First-principles data

Crystal & Space group & System & Method & Remark & Result \\
\hline
Hf18BiSi11 & Amm2 & - & DFT (r2SCAN) & - & unit cell dimension a 11.07 Å; b-axis lattice constant 9.970 Å; c 9.999 Å \\
PrNaS$_{2}$ & R$\bar{3}$m & - & DFT (PBEsol) & - & unit cell dimension a 4.064 Å; c 19.68 Å; mass density 4.035 g/cm³; mean nearest-neighbour distance 2.830 Å; closest atom–atom distance 2.796 Å \\
VNb$_{2}$HfO$_{8}$ & Cmmm & - & DFT (r2SCAN) & - & unit cell dimension a 6.676 Å; b-axis lattice constant 6.774 Å; c 6.161 Å \\
AlCuCl$_{4}$ & I$\bar{4}$ & - & hybrid DFT (HSE06) & - & unit cell dimension a 5.788 Å; c 9.981 Å \\
NiYF$_{5}$ & C2/c & - & hybrid DFT (HSE06) & not the ground state & unit cell dimension a 8.958 Å; b-axis lattice constant 6.561 Å; c 7.529 Å; mass density 4.007 g/cm³; mean nearest-neighbour distance 2.019 Å; conventional unit cell angle β 114.7 deg \\
NaCl-type GaTe & - & $\mathrm{In_{Ga}}$ defect, 1 out of 27 & DFT (r2SCAN) & - & unit cell dimension a 5.883 Å; average bond length at the dopant site (6 nearest neighbors) 2.999 Å; change in average atomic volume 0.747 % \\
Sc$_{2}$Se & Pnma & - & DFT (r2SCAN) & - & unit cell dimension a 7.270 Å; b-axis lattice constant 3.569 Å; c 9.465 Å; mass density 4.568 g/cm³; mean nearest-neighbour distance 2.751 Å; closest atom–atom distance 2.742 Å \\
NiBa$_{3}$O$_{4}$ & R$\bar{3}$c & - & hybrid DFT (HSE06) & - & unit cell dimension a 7.835 Å; c 16.64 Å \\
V$_{2}$TiHf$_{2}$N$_{5}$ & R3m & $\mathrm{O_{N}}$ defect (site 1 of 5), 1 out of 20 & DFT (PBEsol) & - & unit cell dimension a 3.061 Å; c 36.53 Å; average bond length at the dopant site (6 nearest neighbors) 2.261 Å; change in average atomic volume 0.420 % \\
Cs2TcBr4I2 & I4/mmm & - & DFT (r2SCAN) & - & unit cell dimension a 7.945 Å; c 10.51 Å; mass density 4.691 g/cm³; mean nearest-neighbour distance 2.862 Å; closest atom–atom distance 2.522 Å \\
Al$_{2}$Fe & Fddd & $\mathrm{Mn_{Fe}}$ defect, 1 out of 16 & DFT (r2SCAN) & doubtful & unit cell dimension a 4.663 Å; b-axis lattice constant 7.821 Å; c 8.628 Å; average bond length at the dopant site (10 nearest neighbors) 2.604 Å; change in average atomic volume 4.560 % \\
In$_{5}$AsSb$_{4}$ & I$\bar{4}$ & - & DFT (r2SCAN) & - & unit cell dimension a 10.22 Å; c 6.470 Å; mass density 5.583 g/cm³; mean nearest-neighbour distance 2.748 Å; closest atom–atom distance 2.668 Å \\